First-principles data

(2×1) reconstruction of clean Si(001), band of the antisymmetric C-H stretch of CH3 bonded to Si (2 modes per cell) at the reacting site after the step SiH3CH3(g) → SiH2CH3* + H* (at neighbouring atoms of two dimers in one row (bare Si and bare Ge)), 2.4 nm² cell
functional: r2SCAN+rVV10
remark: the product may have lower forms
mean harmonic wavenumber weighted by IR intensity: 3102 cm-1
anharmonicity-corrected wavenumber (Morse model): 2973 cm-1
harmonic band position after H → D exchange: 2295 cm-1

fluorite-type AuGa₂
functional: LAK
remark: not checked against measurements
SF, summed over both spins: 28.1 Å⁻²
average Fermi velocity: 13.2 ×10⁵ m/s
g(EF), electronic density of states per atom at the Fermi level: 0.313 states/(eV atom)

single uncharged platinum atom in free space, lowest spin-unrestricted state found
functional: scalar-relativistic r2SCAN
remark: lacks spin-orbit coupling, which matters here
net number of unpaired spins: 2

C at the coincidence interface of Rh(111) with bcc Ta(110), one solute atom per 0.75 nm², matched at 6:5 surface cells, rotated by 19.5°, Ta strained by -0.4% and -2.4%
functional: DFT-r2SCAN
remark: this method missed its lab check; an idealized interface, with no sites tried inside the Ta; the host has moments that may be an artifact; the conductor would break within itself first
ΔW_sep per solute atom (Rice-Wang), solute on the Rh fracture surface, negative for embrittlement: 0.22 eV
change in work of separation per unit area (solute on the Rh fracture surface): 0.05 J m⁻²

breakdown of Al(CH₃)₂ already adsorbed on Al/Sc-terminated Al₃Sc(111) into Al(CH₃)* and CH₃*
functional: rev-vdW-DF2
remark: this method puts whole depositions too far uphill
reaction energy at infinite separation of the adsorbed species: 0.06 eV

HfO₂ [Pca2₁], Cu substituting for Hf (Cu_Hf)
functional: r2SCAN with HSE06 band edges
remark: such peaks were too low in GaN; this method missed its lab check on levels
free-to-bound emission peak (radiative hole capture, initial q = -3): 2.30 eV

3C-SiC, H substituting for C (H_C), charge +1, H relaxed off the site, like an interstitial beside a vacancy, no free-carrier scattering
functional: r2SCAN + T-matrix and Boltzmann transport
remark: this method missed its lab check on dopants that give free carriers; the defect's scattering is probably a little low; may not be converged in the phonon mesh; rough, as it's largely extrapolated to long waves
phononic thermal conductivity at 300 K with 1 × 10²¹ defects per cubic centimetre: 65.0 W/mK

gas-phase reaction Zn(NEtMe)2 + H2S → Zn(NEtMe)(SH) + HNEtMe
functional: r2SCAN-D4//PBE0-D3(BJ)
remark: not checked against measurements
reaction enthalpy ΔHr at T = 298 K: -76.7 kJ/mol